DFT results

Calculations on tellurium at the carbon position (Te$_{\mathrm{C}}$) in 4H-SiC (4H structure, k site of the C sublattice, defect charge +2, 1e20 defects per cm³, phonon-carrier scattering excluded) with HSE06 (partly with r2SCAN force constants) + T-matrix and Boltzmann transport (remark: the same calculation in r2SCAN missed its lab check on dopants that give free carriers; the defect's scattering is probably a little low; from a small supercell, whose images affect the defect strongly) yield a mean phonon-defect scattering rate from the force-constant change alone (2 THz) of 0.095 ns⁻¹, a mean phonon-defect scattering rate from the force-constant change alone (3 THz) of 0.54 ns⁻¹, a mean phonon-defect scattering rate from the force-constant change alone (4 THz) of 2.1 ns⁻¹, a mean phonon-defect scattering rate from the force-constant change alone (6 THz) of 95 ns⁻¹, a mean phonon-defect scattering rate from the force-constant change alone (8 THz) of 140 ns⁻¹ and a mean phonon-defect scattering rate from the force-constant change alone (12 THz) of 110 ns⁻¹.
Calculations on Sc on Al's site in wurtzite AlN (space group P63mc) (neutral, 1e20 defects/cm³) with PBEsol (partly with r2SCAN force constants) + T-matrix and Boltzmann transport (remark: the same calculation in r2SCAN missed its lab check) yield a mean phonon-defect scattering rate from the force-constant change alone (2 THz) of 0.33 ns⁻¹, a mean phonon-defect scattering rate from the force-constant change alone (3 THz) of 1.9 ns⁻¹, a mean phonon-defect scattering rate from the force-constant change alone (4 THz) of 7.4 ns⁻¹, a mean phonon-defect scattering rate from the force-constant change alone (6 THz) of 80 ns⁻¹, a mean phonon-defect scattering rate from the force-constant change alone (8 THz) of 40 ns⁻¹ and a mean phonon-defect scattering rate from the force-constant change alone (12 THz) of 9.2 ns⁻¹.
Calculations on the sodium interstitial (Na$_{\mathrm{i}}$) in zinc blende BP (space group F$\bar{4}$3m, cubic) (q = +1, n$_{def}$ = 1 × 10²⁰ cm⁻³, no scattering by free carriers) with r2SCAN + T-matrix and Boltzmann transport (remark: this method missed its lab check on dopants that give free carriers) yield a mean phonon-defect scattering rate from the force-constant change alone (1.5 THz) of 0.033 ns⁻¹, a mean phonon-defect scattering rate from the force-constant change alone (2 THz) of 0.11 ns⁻¹, a mean phonon-defect scattering rate from the force-constant change alone (3 THz) of 0.55 ns⁻¹, a mean phonon-defect scattering rate from the force-constant change alone (4 THz) of 1.8 ns⁻¹, a mean phonon-defect scattering rate from the force-constant change alone (6 THz) of 12 ns⁻¹ and a mean phonon-defect scattering rate from the force-constant change alone (8 THz) of 65 ns⁻¹.
With HSE06 (partly with r2SCAN force constants) + T-matrix and Boltzmann transport, we obtain for lead at the gallium position (Pb$_{\mathrm{Ga}}$) in zinc blende GaAs (q = +1, n$_{def}$ = 1 × 10²⁰ cm⁻³, no scattering by free carriers) (remark: the same calculation in r2SCAN missed its lab check on dopants that give free carriers; the defect's scattering is probably a little low; from a small supercell, whose images affect the defect strongly) a mean phonon-defect scattering rate from the force-constant change alone (0.5 THz) of 0.0036 ns⁻¹, a mean phonon-defect scattering rate from the force-constant change alone (1 THz) of 0.079 ns⁻¹, a mean phonon-defect scattering rate from the force-constant change alone (1.5 THz) of 0.73 ns⁻¹, a mean phonon-defect scattering rate from the force-constant change alone (2 THz) of 14 ns⁻¹, a mean phonon-defect scattering rate from the force-constant change alone (3 THz) of 14 ns⁻¹ and a mean phonon-defect scattering rate from the force-constant change alone (4 THz) of 0.39 ns⁻¹.
With r2SCAN + T-matrix and Boltzmann transport, we obtain for the magnesium interstitial (Mg$_{\mathrm{i}}$) in zinc blende Ge$_{0.5}$Si$_{0.5}$ (modeled as ordered, q = +2 defects at 1E20/cm³, no phonon scattering by electrons or holes) (remark: this method missed its lab check on dopants that give free carriers; the real, disordered material conducts heat much less well) a mean phonon-defect scattering rate from the force-constant change alone (0.5 THz) of 0.0015 ns⁻¹, a mean phonon-defect scattering rate from the force-constant change alone (1 THz) of 0.028 ns⁻¹, a mean phonon-defect scattering rate from the force-constant change alone (1.5 THz) of 0.19 ns⁻¹, a mean phonon-defect scattering rate from the force-constant change alone (2 THz) of 0.99 ns⁻¹, a mean phonon-defect scattering rate from the force-constant change alone (3 THz) of 25 ns⁻¹ and a mean phonon-defect scattering rate from the force-constant change alone (4 THz) of 54 ns⁻¹.
Calculations on silicon at the boron position (Si$_{\mathrm{B}}$) in cubic BAs (space group F$\bar{4}$3m, cubic) (q = +1, n$_{def}$ = 1 × 10²⁰ cm⁻³, no scattering by free carriers) with HSE06 (partly with r2SCAN force constants) + T-matrix and Boltzmann transport (remark: the same calculation in r2SCAN missed its lab check on dopants that give free carriers) yield a mean phonon-defect scattering rate from the force-constant change alone (1.5 THz) of 0.040 ns⁻¹, a mean phonon-defect scattering rate from the force-constant change alone (2 THz) of 0.14 ns⁻¹, a mean phonon-defect scattering rate from the force-constant change alone (3 THz) of 1.0 ns⁻¹, a mean phonon-defect scattering rate from the force-constant change alone (4 THz) of 9.4 ns⁻¹, a mean phonon-defect scattering rate from the force-constant change alone (6 THz) of 38 ns⁻¹ and a mean phonon-defect scattering rate from the force-constant change alone (8 THz) of 12 ns⁻¹.
With PBEsol (partly with r2SCAN force constants) + T-matrix and Boltzmann transport, we obtain for a cobalt substitutional (Co$_{\mathrm{Si}}$) in diamond cubic Si (space group Fd$\bar{3}$m, cubic) (1 × 10²⁰ cm⁻³ neutral defects, each with 1 unpaired spin) (remark: the same calculation in r2SCAN missed its lab check; leaves out scattering by the defect's spin or reorientation; rough, as its electronic state depends on the k-points) a mean phonon-defect scattering rate from the force-constant change alone (1 THz) of 7.5 ns⁻¹, a mean phonon-defect scattering rate from the force-constant change alone (1.5 THz) of 190 ns⁻¹, a mean phonon-defect scattering rate from the force-constant change alone (2 THz) of 420 ns⁻¹, a mean phonon-defect scattering rate from the force-constant change alone (3 THz) of 72 ns⁻¹, a mean phonon-defect scattering rate from the force-constant change alone (4 THz) of 100 ns⁻¹ and a mean phonon-defect scattering rate from the force-constant change alone (6 THz) of 100 ns⁻¹.
Calculations on iron at the zinc position (Fe$_{\mathrm{Zn}}$) in B4 ZnO (q = +1, S = 5/2, without phonon–carrier scattering, n$_{def}$ = 1×10²⁰ cm⁻³) with PBEsol (partly with r2SCAN force constants) + T-matrix and Boltzmann transport (remark: the same calculation in r2SCAN missed its lab check on dopants that give free carriers; the defect's scattering is probably a little low; leaves out scattering by the defect's spin or reorientation) yield a mean phonon-defect scattering rate from the force-constant change alone (1.5 THz) of 0.25 ns⁻¹, a mean phonon-defect scattering rate from the force-constant change alone (2 THz) of 0.88 ns⁻¹, a mean phonon-defect scattering rate from the force-constant change alone (3 THz) of 9.1 ns⁻¹ and a mean phonon-defect scattering rate from the force-constant change alone (4 THz) of 13 ns⁻¹.